Simulation summary

HSE gives a nanosheet of VTeSe4 an electron affinity of 4.85 eV.

LDA gives the (100) surface of BaAl2S4 (space group I422) (7.7 Å film) an electron affinity of 3.24 eV.

GGA-PBEsol gives the PdBaSbO6(11-20) surface (space group P312, #149) (slab thickness = 10.5 Å) an electron affinity of 6.57 eV.

r²SCAN predicts that the Ba2TeH2(101) surface (space group I4/mmm, #139) (slab thickness = 12.4 Å) has an electron affinity of 0.67 eV.

r²SCAN predicts that the (11-20) surface of CdHg4Se2Te3 (space group R3m) (6.8 Å film) has an electron affinity of 4.27 eV.

r²SCAN predicts that the (11-20) surface of GaAl3N3As (space group P3m1) (8.2 Å film) has an electron affinity of 3.72 eV.

HSE gives the (10-10) surface of Sr2CdO3 (space group P-3m1) (15.4 Å film) (remark: doubtful: the cells may differ in a second way, such as a distortion that only some of them made, so their differences needn't come from the stated change) an electron affinity of 1.73 eV.

LDA predicts that the AgYS2(001) surface (space group C2/m, #12) (slab thickness = 12.2 Å) has an electron affinity of 4.63 eV.

HLE16 predicts that the Ag2Se(010) surface (space group Pnma, #62) (slab thickness = 7.2 Å) has an electron affinity of 5.09 eV.

GGA-PBEsol gives the (010) surface of Fr2Tl3I5 (space group C2/m) (5.1 Å film) an electron affinity of 1.95 eV.

r²SCAN+SOC gives the AlGa3N2As2(010) surface (space group Cm, #8) (slab thickness = 8.9 Å) an electron affinity of 4.30 eV.

r²SCAN+D3(BJ)-ATM predicts that the HgCd2Se2Te(010) surface (space group Cm, #8) (slab thickness = 11.0 Å) has an electron affinity of 4.36 eV.

r²SCAN predicts that the PbK2SeTe(010) surface (space group P21/m, #11) (slab thickness = 13.5 Å) has an electron affinity of 2.55 eV.

HISS gives the ZnYAsO(11-20) surface (space group R-3m, #166) (slab thickness = 7.8 Å) an electron affinity of 2.57 eV.

TASK gives the Ce2N2Se(11-20) surface (space group P-3m1, #164) (slab thickness = 5.8 Å) an electron affinity of 2.59 eV.

PBEsol+D3(BJ) gives the Ga5P2As2Sb(100) surface (space group C2, #5) (slab thickness = 13.4 Å) an electron affinity of 3.71 eV.

GGA-PBEsol gives the AgSrP(11-20) surface (space group P63/mmc, #194) (slab thickness = 8.7 Å) an electron affinity of 3.16 eV.

HISS predicts that the CdCaBaAs2(100) surface (space group Cmc21, #36) (slab thickness = 8.8 Å) has an electron affinity of 2.77 eV.

r²SCAN predicts that Sn_Pb in a sheet of PbI2 (substituted fraction x = 1/12) has an electron affinity of 3.76 eV.

HSE predicts that the (11-20) surface of CdHgSeTe (space group R3m) (4.5 Å film) has an electron affinity of 3.61 eV.

PBEsol+U predicts that a (010)-oriented film of HgMgS2 (around 9 Å in thickness, indices relative to the ordered structure's axes) has an electron affinity of 4.37 eV.

LDA gives the Cs3ClBr2(10-10) surface (space group P-3m1, #164) (slab thickness = 17.4 Å) an electron affinity of 1.32 eV.

GGA-PBEsol predicts that the BiAgBaSe3(010) surface (space group P21/m, #11) (slab thickness = 4.3 Å) has an electron affinity of 3.21 eV.

HSE gives the Cd3MgSSe3(010) surface (space group Cm, #8) (slab thickness = 4.2 Å) an electron affinity of 3.34 eV.

HSE12 gives a nanosheet of Y2O2BrI (space group P4mm, #99) (2-layer) (remark: doubtful) an electron affinity of 2.20 eV.

GGA-PBEsol gives the WYN3(001) surface (space group C2/c, #15) (slab thickness = 8.7 Å) an electron affinity of 4.04 eV.

r²SCAN predicts that the (010) surface of GaAlTe3 (space group Cc) (12.6 Å film) has an electron affinity of 4.28 eV.

r²SCAN+D3(BJ)-ATM predicts that the VCs2F4(100) surface (space group I4/mmm, #139) (slab thickness = 4.2 Å) (remark: not the ground state) has an electron affinity of 0.57 eV.

GGA-PBEsol gives the KCO2H(100) surface (space group Cmcm, #63) (slab thickness = 11.7 Å) an electron affinity of 2.60 eV.

r²SCAN gives the GaZn2PN4(100) surface (space group I-4, #82) (slab thickness = 4.5 Å) an electron affinity of 4.66 eV.

LDA predicts that the SnO2(001) surface (space group Fd-3m, #227) (slab thickness = 9.0 Å) has an electron affinity of 5.59 eV. Experimentally, SnO2 (P42/mnm) has an electron affinity of 4.8 eV.

r²SCAN predicts that the SrRbCl3(001) surface (space group Pnma, #62) (slab thickness = 7.6 Å) has an electron affinity of 1.68 eV.